First-principles data

CrTiVN3 [P-3m1, no. 164] by DFT (PBEsol) -> calculated energy gap 0.00 eV
4H-ZnS, P63mc (form 1) before relaxation by HSE06 hybrid DFT -> calculated energy gap 3.44 eV; vs experiment: band gap = 3.85 eV (4H)
GaAl5Sb6 [Pm, no. 6] by HSE06@PBE -> calculated energy gap 1.44 eV
Ba2HfPbO6 [P4/mmm], +2.4% uniaxial strain along [001] by r2SCAN+SOC -> calculated energy gap 0.56 eV